First-principles data

formula	symmetry	case	theory	E_vac − E_CBM [eV]	observed
zinc-blende AlAs	F-43m	(110) surface, 22.3 Å film	HSE06@PBE	4.09	AlAs (F-43m): electron affinity = 3.5 eV (approximate value)
WSeS	C2/m, No. 12	2D slab, 1-layer-thick film	DFT (LDA)	3.94	-